PBE run on FeAg (space group R-3m) finished: density of states within about 0.2 eV of the Fermi energy = 0.932 states/eV per atom, mean carrier speed at the Fermi energy = 3.778 10⁵ m/s, electron spin polarization in an energy window around EF = -68.86 %, highest spin magnetic moment among all atomic sites = 2.857 μ_B
LDA run on WNbS3Te (space group P3m1, No. 156) finished: density of states within about 0.2 eV of the Fermi energy = 0.447 states/eV per atom
rev-vdW-DF2 run on Ti2SiPb (space group P-6m2, No. 187) finished: density of states within about 0.2 eV of the Fermi energy = 0.575 states/eV per atom, mean carrier speed at the Fermi energy = 2.857 10⁵ m/s
PBEsol run on Pr2CN2O2 (space group P-3m1, No. 164), ε_[11-20] = -0.75%, uniaxial finished: density of states within about 0.2 eV of the Fermi energy = 1.693 states/eV per atom, electron spin polarization in an energy window around EF = 100 %, highest spin magnetic moment among all atomic sites = 1.873 μ_B, elastic strain energy = -0.126 meV/atom, uniaxial tensile stress (negative in compression) = -0.925 GPa
PBE run on AlPtCo2 (space group Pmmm, No. 47), -0.8% (100) biaxial strain finished: density of states within about 0.2 eV of the Fermi energy = 1.159 states/eV per atom, mean carrier speed at the Fermi energy = 2.318 10⁵ m/s, electron spin polarization in an energy window around EF = -65.56 %, highest spin magnetic moment among all atomic sites = 1.190 μ_B
PBEsol run on SiSn (space group Cm, No. 8), (010) plane strained biaxially by +2%, remaining dimensions unchanged finished: density of states within about 0.2 eV of the Fermi energy = 0.068 states/eV per atom, elastic strain energy = 8.825 meV/atom, half-trace of the in-plane stress tensor (compression negative) = 2.669 GPa
PBE run on AlW6Si (space group Pm-3, No. 200) finished: density of states within about 0.2 eV of the Fermi energy = 0.456 states/eV per atom
PBE run on Be3GaPBi2 (space group P-6m2, No. 187) finished: density of states within about 0.2 eV of the Fermi energy = 0.262 states/eV per atom
PBEsol run on Co3Fe (space group Cmmm, No. 65), +1.2% (001) biaxial strain finished: density of states within about 0.2 eV of the Fermi energy = 1.004 states/eV per atom, mean carrier speed at the Fermi energy = 3.077 10⁵ m/s, electron spin polarization in an energy window around EF = -66.99 %, highest spin magnetic moment among all atomic sites = 2.511 μ_B, elastic strain energy = 4.263 meV/atom, half-trace of the in-plane stress tensor (compression negative) = 5.117 GPa
LDA (VWN) run on CoRhAl2 (space group P4/mmm) finished: density of states within about 0.2 eV of the Fermi energy = 0.434 states/eV per atom, mean carrier speed at the Fermi energy = 3.100 10⁵ m/s, highest spin magnetic moment among all atomic sites = 0.000 μ_B
PBE+D3(BJ) run on TaWSSe3 (space group P3m1), +0.75% biaxial strain in the (0001) plane finished: density of states within about 0.2 eV of the Fermi energy = 0.444 states/eV per atom, elastic strain energy = 1.638 meV/atom, half-trace of the in-plane stress tensor (compression negative) = 1.780 GPa
LDA run on MoW2GeSi5 (space group Cm, No. 8) (remark: doubtful) finished: density of states within about 0.2 eV of the Fermi energy = 0.108 states/eV per atom